Computed values

Hg3 Se4 Te2 Zn3 [#8], biaxial ε$_∥$ = -1.6%, (100) plane by PET-MAD-S 1.6+D3(BJ) (machine-learned potential) → elastic strain energy 3.248 meV atom⁻¹, mean in-plane normal stress in the tension-positive convention -1.170 GPa
C3 Ge4 Si1 [#121], (100) plane strained biaxially by +4.5%, remaining dimensions unchanged by vdW-DF → elastic strain energy 47.47 meV atom⁻¹, mean in-plane normal stress in the tension-positive convention 9.714 GPa
2H-barium nickelate [#194], biaxial ε$_∥$ = -2%, (0001) plane by MACE-MPA-0 (machine-learned potential) → elastic strain energy 8.016 meV atom⁻¹, mean in-plane normal stress in the tension-positive convention -4.968 GPa
BiNS2F6 [Cmmm], +1.5% shear strain between [100] and [010] by r2SCAN+D3(BJ) → elastic strain energy 0.013 meV atom⁻¹, σ$_{shear}$ 0.021 GPa
Fe1 Hf2 Ir3 [#65], [001] axis strained uniaxially by +1.5% by SevenNet-l3i5 (machine-learned potential) → elastic strain energy 1.668 meV atom⁻¹, uniaxial normal stress (compression negative) 2.261 GPa
černýite (copper cadmium tin sulfide), [100] axis strained uniaxially by +1% by GGA-PBEsol → elastic strain energy 0.273 meV atom⁻¹, uniaxial normal stress (compression negative) 0.422 GPa
Co1 Mn5 Ni1 [#160], biaxial ε$_∥$ = -1%, (0001) plane by PET-OMAD-S (machine-learned potential) → elastic strain energy 3.562 meV atom⁻¹, mean in-plane normal stress in the tension-positive convention -5.724 GPa
spinel MgTi$_2$O$_4$, [111] axis strained uniaxially by -2.4% by PET-OMAD-S (machine-learned potential) → elastic strain energy 2.258 meV atom⁻¹, uniaxial normal stress (compression negative) -2.835 GPa
B2 PdAl [#221], biaxial ε$_∥$ = +0.8%, (001) plane by LAK (remark: doubtful: the k-mesh, or the interpolation on it, may be too coarse) → elastic strain energy 0.219 meV atom⁻¹, mean in-plane normal stress in the tension-positive convention 0.485 GPa
IrWO4 [I41md], -1.6% uniaxial strain along [100] by r2SCAN meta-GGA (remark: doubtful) → elastic strain energy 3.208 meV atom⁻¹
Li3 Rb1 S2 [#12], (100) plane strained biaxially by +2.25%, remaining dimensions unchanged by DFT-LDA → elastic strain energy 4.177 meV atom⁻¹, mean in-plane normal stress in the tension-positive convention 1.490 GPa
Bi1 Ni9 O3 Sb2 [#164], +3.6% shear, axes [0001] and [1$\bar{1}$00] by GGA-PBEsol (remark: doubtful: a reported test of magnetic order or of stability may not show what is said of it) → elastic strain energy -0.062 meV atom⁻¹, σ$_{shear}$ -0.134 GPa
S1 Se2 Te3 Zn6 [#6], biaxial ε$_∥$ = -3%, (001) plane by Stillinger-Weber (force field) → elastic strain energy 21.90 meV atom⁻¹, mean in-plane normal stress in the tension-positive convention -4.901 GPa
Cr5 Fe3 Mn3 Si5 [#160], (0001) plane strained biaxially by +3%, remaining dimensions unchanged by PET-OMat-S (machine-learned potential) → elastic strain energy 24.53 meV atom⁻¹, mean in-plane normal stress in the tension-positive convention 10.90 GPa
C$_6$H$_{16}$B$_2$Cl$_4$N$_2$ [#2], biaxial ε$_∥$ = +4.5%, (001) plane by r2SCAN+D3(BJ) → elastic strain energy 2.223 meV atom⁻¹, mean in-plane normal stress in the tension-positive convention 0.643 GPa
L12 TiPd$_3$, biaxial ε$_∥$ = -2.4%, (111) plane by MEAM (force field) → elastic strain energy 17.57 meV atom⁻¹, mean in-plane normal stress in the tension-positive convention -8.380 GPa
Pt2 S2 Se4 Sn1 [#156], [1$\bar{1}$00] axis strained uniaxially by -1.2% by r2SCAN+D3(BJ) → elastic strain energy 1.190 meV atom⁻¹, uniaxial normal stress (compression negative) -1.481 GPa
As3 Ga1 In5 Sb3 [#25], +3.6% strain along the [100] axis, no transverse cell relaxation by GGA-PBEsol → elastic strain energy 9.963 meV atom⁻¹, uniaxial normal stress (compression negative) 2.806 GPa
C3 Cr2 Lu2 [#12], biaxial ε$_∥$ = -0.8%, (100) plane by GGA-PBEsol → elastic strain energy 1.188 meV atom⁻¹, mean in-plane normal stress in the tension-positive convention -1.971 GPa
B3 Ta3 W1 [#160], [0001] axis strained uniaxially by +1.5% by MACE-MPA-0 (machine-learned potential) → elastic strain energy 1.220 meV atom⁻¹, uniaxial normal stress (compression negative) 2.077 GPa
YOI (yttrium oxyiodide) [#166], biaxial ε$_∥$ = -2.4%, (0001) plane by SevenNet-l3i5+D3(BJ) (machine-learned potential) → elastic strain energy 11.26 meV atom⁻¹, mean in-plane normal stress in the tension-positive convention -3.416 GPa
Mo3 O16 W1 Zr2 [#1], biaxial ε$_∥$ = +0.5%, (001) plane by PET-OMAD-S (machine-learned potential) → elastic strain energy 0.380 meV atom⁻¹, mean in-plane normal stress in the tension-positive convention 0.909 GPa
CsCl-type cesium bromide, biaxial ε$_∥$ = -2.4%, (110) plane by r2SCAN meta-GGA → elastic strain energy 5.388 meV atom⁻¹, mean in-plane normal stress in the tension-positive convention -0.889 GPa
Ge3 Si8 Sn9 [#5], [001] axis strained uniaxially by +1% by r2SCAN meta-GGA → elastic strain energy 0.646 meV atom⁻¹, uniaxial normal stress (compression negative) 0.812 GPa
SC16 gallium arsenide [#205], -4.5% strain along the [111] axis, no transverse cell relaxation by GGA-PBEsol → elastic strain energy 17.88 meV atom⁻¹, uniaxial normal stress (compression negative) -6.371 GPa
h-boron nitride, biaxial ε$_∥$ = -4.5%, (0001) plane by DFT-LDA → elastic strain energy 145.5 meV atom⁻¹, mean in-plane normal stress in the tension-positive convention -65.79 GPa
Co5Cu [P2/m], +1.5% biaxial strain in the (010) plane by GGA-PBEsol (remark: doubtful) → elastic strain energy 5.931 meV atom⁻¹
Co1 Cu3 Ni1 [#8], +3.6% shear, axes [001] and [010] by EAM (force field) → elastic strain energy 4.158 meV atom⁻¹, σ$_{shear}$ 3.196 GPa
Ge2 Si7 Sn3 [#8], +2.4% strain along the [001] axis, no transverse cell relaxation by GFN1-xTB (tight binding) → elastic strain energy 4.551 meV atom⁻¹, uniaxial normal stress (compression negative) 2.396 GPa
Mg6Si2NF [Fm-3m], +0.8% biaxial strain in the (111) plane by GGA-PBEsol → elastic strain energy 0.911 meV atom⁻¹, mean in-plane normal stress in the tension-positive convention 1.161 GPa
tetragonal rutile tin dioxide, +2.25% shear, axes [110] and [001] by PBEsol+D3 → elastic strain energy 1.533 meV atom⁻¹, σ$_{shear}$ 1.782 GPa
Br1 F2 Na1 [#166], biaxial ε$_∥$ = -3.6%, (0001) plane by PET-OMat-S (machine-learned potential) → elastic strain energy 6.772 meV atom⁻¹, mean in-plane normal stress in the tension-positive convention -1.683 GPa